DFT results

Within r²SCAN, La2Cu2Ge3 (Cmcm) is found to have a plasma frequency of 2.36 eV, an rms Fermi velocity ⟨v_F²⟩^(1/2) of 4.69 ×10⁵ m/s, a ρ0 × λ of 44.3 ×10⁻¹⁶ Ω m², a minimum plasma frequency of 1.40 eV, a maximum Drude plasma frequency of 2.72 eV and a best-axis ρλ of 33.5 ×10⁻¹⁶ Ω m². PtAuIn (Pmc21) was studied in r²SCAN, where its plasma frequency equals 5.84 eV, its rms Fermi velocity ⟨v_F²⟩^(1/2) equals 9.44 ×10⁵ m/s, its ρ0 × λ equals 14.5 ×10⁻¹⁶ Ω m², its minimum plasma frequency equals 4.62 eV, its maximum Drude plasma frequency equals 6.54 eV and its best-axis ρλ equals 11.5 ×10⁻¹⁶ Ω m². Within r²SCAN, SrCaCuSi3 (Fmmm) is found to have a plasma frequency of 1.82 eV, an rms Fermi velocity ⟨v_F²⟩^(1/2) of 4.63 ×10⁵ m/s, a ρ0 × λ of 70.0 ×10⁻¹⁶ Ω m², a minimum plasma frequency of 1.41 eV, a maximum Drude plasma frequency of 2.27 eV and a best-axis ρλ of 46.4 ×10⁻¹⁶ Ω m². Within r2SCAN+U, Ca3Mn2CmO8 (P4mm) is found to have a plasma frequency of 2.59 eV, an rms Fermi velocity ⟨v_F²⟩^(1/2) of 7.41 ×10⁵ m/s, a ρ0 × λ of 58.1 ×10⁻¹⁶ Ω m², a minimum plasma frequency of 0.19 eV, a maximum Drude plasma frequency of 3.17 eV and a best-axis ρλ of 38.9 ×10⁻¹⁶ Ω m². AgSnTeSe (R-3m) was studied in r2SCAN+rVV10, where its plasma frequency equals 3.39 eV, its rms Fermi velocity ⟨v_F²⟩^(1/2) equals 6.39 ×10⁵ m/s, its ρ0 × λ equals 28.1 ×10⁻¹⁶ Ω m², its minimum plasma frequency equals 2.57 eV, its maximum Drude plasma frequency equals 3.73 eV and its best-axis ρλ equals 23.4 ×10⁻¹⁶ Ω m². Within r²SCAN, Co5RuGa6 (Cmmm) is found to have a plasma frequency of 3.29 eV, an rms Fermi velocity ⟨v_F²⟩^(1/2) of 4.94 ×10⁵ m/s, a ρ0 × λ of 24.8 ×10⁻¹⁶ Ω m², a minimum plasma frequency of 3.14 eV, a maximum Drude plasma frequency of 3.54 eV and a best-axis ρλ of 22.0 ×10⁻¹⁶ Ω m². Within r²SCAN, V3Mo2Rh (P4/mmm) is found to have a plasma frequency of 3.80 eV, an rms Fermi velocity ⟨v_F²⟩^(1/2) of 3.28 ×10⁵ m/s, a ρ0 × λ of 13.1 ×10⁻¹⁶ Ω m², a minimum plasma frequency of 3.35 eV, a maximum Drude plasma frequency of 4.00 eV and a best-axis ρλ of 11.8 ×10⁻¹⁶ Ω m². Within r²SCAN, CaScPt2Al (I-4m2) is found to have a plasma frequency of 4.12 eV, an rms Fermi velocity ⟨v_F²⟩^(1/2) of 5.27 ×10⁵ m/s, a ρ0 × λ of 16.1 ×10⁻¹⁶ Ω m², a minimum plasma frequency of 4.11 eV, a maximum Drude plasma frequency of 4.12 eV and a best-axis ρλ of 16.0 ×10⁻¹⁶ Ω m².